First-principles data

Task: estimate the hybrid DFT (HSE06) result for the B_Ga–Fe_Ga complex in hexagonal gallium(III) nitride (charge 0, spin 5/2, about C1 symmetry, nucleus: Ga with 4 N at 1.95 to 1.96 Å, 3.24 Å from the atom with the most spin) (remark: the isotropic part lacks core polarization).
Answer: A_iso(⁶⁹Ga) 5.77 MHz and anisotropic part (A∥ − a_iso)/2 of the ⁶⁹Ga hyperfine interaction 0.94 MHz